{"compound": "ZnC2O4N4H6", "space_group": "Pc", "method": "HSE", "computed least direct gap [eV]": 7.04, "computed band gap with spin-orbit coupling [eV]": 6.90}
{"compound": "ScAs3S6", "space_group": "P21/m", "method": "GW (G₀W₀@r2SCAN)", "computed least direct gap [eV]": 1.40, "quasiparticle weight at valence top": 0.75, "quasiparticle weight at conduction bottom": 0.77, "computed band gap with spin-orbit coupling [eV]": 1.39, "computed least direct gap with spin-orbit coupling [eV]": 1.39}